Calculated properties

We ran derived from displacements and Berry phases for the dielectric response (r2SCAN+U) on the manganese vanadium oxide MnVO3 in Cc, monoclinic and found that its average polar-mode frequency ⟨ω⟩ is 253 cm⁻¹.
When the titanium vanadium oxide TiV2O6 in Amm2, orthorhombic is calculated with derived from displacements and Berry phases for the dielectric response (r2SCAN+U), the average polar-mode frequency ⟨ω⟩ is 125 cm⁻¹.